DFT results

Within LDA, a sheet of MnFeTe2 (P-4m2) (1 layer) is found to have a density of states within about 0.2 eV of the Fermi level of 0.565 states/eV per atom, a spin polarisation near the Fermi level of 56.17 % and a largest spin moment on one atom of 2.420 μB.

the (1 0 0) H₃La₄N₃ surface (No. 10) (thickness t = 12.0 Å) was studied in PBEsol, where its electron affinity equals 2.58 eV.

Within PBEsol, the (100) surface of tetragonal YC2 (I4/mmm) (3.6 Å film) is found to have a surface energy of 1.19 J/m².

La₃Sn (No. 221) was studied in PET-OMat-S (machine-learned potential), where its energy of formation equals -0.48 eV per atom.

Au₂CuMn₃Sn₂ (No. 38) was studied in MACE-MPA-0 (machine-learned potential) (remark: doubtful: the cell and its end members may not have kept one structure), where its energy of mixing from Mn3Cu3Sn2 and Mn3Au3Sn2 in the Amm2 structure equals -0.246 meV/atom.

Within HSE06@PBE, Br₂Cl₄Li₅Na (No. 12) is found to have a calculated band gap of 6.46 eV.

Within r2SCAN+rVV10, an In dopant on a Zn site in CdMgO₃Zn (No. 8) (1 out of 6) (remark: doubtful: it includes the strain energy of another functional's geometry) is found to have a substitution energy of 0.38 eV.

the (0001) Al₃Lu surface (No. 194) (thickness t = 9.2 Å) was studied in r2SCAN+rVV10, where its work function equals 4.10 eV.

Within PBE+D3(BJ), the (11-20) CaCd₂P₂ surface (No. 164) (thickness t = 4.3 Å) is found to have an ionization potential of 4.66 eV.

Within PBE, the (1 1 0) LiO₂Ti surface (No. 123) (thickness t = 6.3 Å) is found to have a work function of 2.33 eV.

Within SevenNet-l3i5 (machine-learned potential), ordered Al₀.₇₅Ga₀.₂₅Te₀.₂₅Se₀.₂₅S₀.₅ (No. 1) is found to have a bulk modulus of 32 GPa.

the (11-20) InNaSe₂ surface (No. 166) (thickness t = 5.9 Å) was studied in PBEsol, where its mean distance to the nearest neighbour equals 2.683 Å, its distance between the film's outermost nuclei equals 4.281 Å and its shortest distance between two atoms equals 2.524 Å.

Bi substituting for Se (next to 3 Ti) in MoTiSe2Te2 (P3m1) (1 in 8) was studied in rev-vdW-DF2, where its density of states within about 0.4 eV of the Fermi level equals 0.501 states/eV per atom.

A film, in (001) orientation, of CsCl (cesium chloride) (t ≈ 11 Å, outermost Cs atoms replaced with Tl) was studied in rSCAN, where its calculated smallest direct gap equals 3.757 eV.

Within SCAN, a two-dimensional structure of CeO₂S₂Zr (No. 160) (1 ML) (remark: doubtful) is found to have an ionization potential of 7.72 eV.

Within PBEsol, the (1 0 0) Co₂Si₂Zr surface (No. 139) (thickness t = 3.7 Å) is found to have a mean distance to the nearest neighbour of 2.304 Å, a distance between the film's outermost nuclei of 2.441 Å and a shortest distance between two atoms of 2.206 Å.

the (0 0 1) ClHg₂P₃ surface (No. 15) (thickness t = 11.2 Å) was studied in PBE (remark: doubtful: it includes the strain energy of another functional's geometry), where its surface energy equals 0.47 J/m².

Within HSEsol, InVC2 (R3m) is found to have a calculated band gap of 1.22 eV.

the (1 0 0) CoSi₂TiZr surface (No. 119) (thickness t = 5.7 Å) was studied in PBE, where its mean distance to the nearest neighbour equals 2.462 Å, its distance between the film's outermost nuclei equals 4.478 Å and its shortest distance between two atoms equals 2.284 Å.

Within PBEsol, the (1 1 0) CoFeO₂ surface (No. 123) (thickness t = 4.2 Å) (remark: not the ground state) is found to have a work function of 4.26 eV.

A neutral missing Ga atom (site 2 of 2) in GaSe (gallium selenide) (No. 187) (-0.75% biaxial strain in the (0001) plane, 32-atom supercell) was studied in PBE+D3(BJ) (remark: doubtful), where its net spin moment of the cell equals 0.444 μB and its largest spin moment on one atom equals 0.026 μB.

Within PBE, neutral interstitial C in CGeSi₂ (No. 115) (pure-element reservoirs, 32-atom supercell) is found to have a defect formation energy of 0.75 eV.

Cd₂MgS₃ (No. 44) was studied in PET-OMAD-S (machine-learned potential), where its energy of formation equals -0.90 eV per atom.

Within PBE, the (0 1 0) Ge₄SiSn surface (No. 44) (8.2 Å thick hydrogen-passivated film) is found to have an ionization potential of 4.36 eV.